TaZnGaSi (I-4m2, no. 119) by DFT (PBEsol) -> ⟨ρλ⟩ (orientational average) 14.77 10⁻¹⁶ Ω m², basal-plane ρλ 13.18 10⁻¹⁶ Ω m², ρ × λ parallel to the c axis 19.45 10⁻¹⁶ Ω m², ν$_H$ 0.260, longitudinal wave speed c$_L$ in a polycrystal 5.224 km/s, polycrystalline shear wave velocity 2.974 km/s
La2AgAuIn2Ga4 (C2), +1.6% biaxial strain in the (001) plane by HSE06 hybrid DFT (remark: doubtful) -> E(ε) − E(0) 5.271 meV per atom